[TASK] trigonal Y2InGaC2O2 (P3m1), 1/1 superlattice: CBM effective mass = 0.61 mₑ
[r2SCAN meta-GGA] ZnCd5Se2Te4 (P3m1): CBM effective mass = 0.10 mₑ
[GLLB-SC] tetragonal SnS2 (I-42d): CBM effective mass = 0.42 mₑ
[r2SCAN meta-GGA] YAgTe2 (P-3m1): CBM effective mass = 0.55 mₑ
[r²SCAN+rVV10] orthorhombic AlGaS2Te (Imm2), 1/1 superlattice: CBM effective mass = 0.37 mₑ
[DFT (PBEsol)] monoclinic In3GaTeSeS2 (Pm), 1/1 superlattice (remark: doubtful): CBM effective mass = 0.33 mₑ
[HSE06 hybrid DFT] monoclinic Ba2Sr2AgAuO4F2 (C2/m), 4/4 superlattice: CBM effective mass = 1.36 mₑ
[DFT (PBEsol)] triclinic Mg2Sn2SbPAs2 (P1), 1/1 superlattice: CBM effective mass = 0.06 mₑ
[r2SCAN meta-GGA] Rb2Al2AsP (P2/c), 2 + 2 superlattice: CBM effective mass = 0.44 mₑ
[mTASK] Al2SeSBrCl (Pm), 1 + 1 superlattice (remark: doubtful): CBM effective mass = 0.47 mₑ
[PBEsol+D3(BJ)] orthorhombic SnSeS (I2_12_12_1), 1/1 superlattice: CBM effective mass = 0.30 mₑ
[r2SCAN meta-GGA] tetragonal Cu2AlGaTe4 (I-4), 1/1 superlattice: CBM effective mass = 0.23 mₑ
[r²SCAN+D3(BJ)] tetragonal Na2SrCaSb2 (P-4m2), 1/1 superlattice (remark: doubtful): CBM effective mass = 0.59 mₑ
[HSE06 hybrid DFT] rhombohedral TiGaRuIr (R-3m), 2/2 superlattice (remark: doubtful): CBM effective mass = 0.43 mₑ
[revTPSS] Zn2Cd2S2SeTe (C2), 1 + 1 superlattice: CBM effective mass = 0.11 mₑ
[r2SCAN meta-GGA] monoclinic SrY2Se2S2 (P2/m), 3/3 superlattice: CBM effective mass = 0.46 mₑ